Simulation summary

calcium ferrite-type strontium scandate by r2SCAN (on a learned potential's structures, which DFT didn't relax again where its forces were small, with any size correction from that potential's own relaxations) => 3D migration barrier of interstitial H 1 eV
scheelite-type barium tungstate in I41/a, ion: H, by: interstitial, directions: 3 by r2SCAN (on a learned potential's structures, which DFT didn't relax again where its forces were small, with any size correction from that potential's own relaxations) => 3D migration barrier of interstitial H 0.41 eV